First-principles data

* cubic AsGa, As-on-Ga antisite adjacent to a vacancy on the Ga sublattice, charge 0, spin 1/2, about C1 symmetry, nucleus: As with 3 Ga at 2.43 to 2.46 Å, with the most spin: DD-PBE0 on HSE06 geometries (remark: probably depends on the cell's size; rough, as it's sensitive to the k-mesh) eQV_zz/h at the ⁷⁵As nucleus 54.1 MHz